Simulation summary

compound  space group  system  method  result
tetragonal SrMg$_{2}$PtIn  I4mm  neutral antisite In on the Pt sublattice (In$_{Pt}$), 25-atom cell  PBEsol  electronic density of states near the Fermi level (within about 0.4 eV) 0.523 states/eV per atom
tetragonal Ca$_{5}$Zn$_{4}$Ga(101) surface  P4/mmm  7.1 Å film  r2SCAN+SOC  electronic density of states near the Fermi level (within about 0.2 eV) 0.733 states/eV per atom